Ir$_{4}$Ni$_{4}$Ge$_{3}$Si$_{5}$ (space group Pm) | GGA-PBEsol | mean distance from Ni to its 10 nearest neighbours: 2.563 Å
Ir4NiPd3Ge3Si5 (space group Pm) | GGA-PBEsol | mean distance from Ni to its 10 nearest neighbours: 2.631 Å | mean distance from Pd to its 10 nearest neighbours: 2.657 Å
Ni$_{3}$PdGeSi$_{3}$ (space group Pm) | GGA-PBEsol | mean distance from Ni to its 10 nearest neighbours: 2.519 Å | mean distance from Pd to its 10 nearest neighbours: 2.585 Å
ordered NiGe$_{0.25}$Si$_{0.75}$ (space group Pm) | GGA-PBEsol | mean distance from Ni to its 10 nearest neighbours: 2.483 Å